{"compound": "Cd4ZnSTe2Se2", "space_group": "C2, no. 5", "method": "PET-MAD-S 1.6 (machine-learned potential)", "K0 [GPa]": 47}
{"compound": "α-vanadium pentoxide", "space_group": "Pmmn, no. 59", "system": "(100) face, 3.5 Å film", "measured": "V2O5 (Pmmn): electron affinity = 6.46 eV", "method": "SG4", "E_vac − E_CBM [eV]": 5.07}
{"compound": "Sn5Ge4Si3", "space_group": "Pm", "system": "neutral Ge vacancy (next to 2 Si and 2 Sn), 24-atom cell, from the pure elements", "method": "MS-B86bl", "remark": "doubtful: it includes the strain energy of another functional's geometry", "formation enthalpy [eV]": 1.26}
{"compound": "Hf8Al2C3N3", "space_group": "P-3m1", "system": "neutral N vacancy (site 1 of 2), 48-atom cell, from the pure elements", "method": "DFT-r2SCAN", "remark": "doubtful", "formation enthalpy [eV]": 3.67}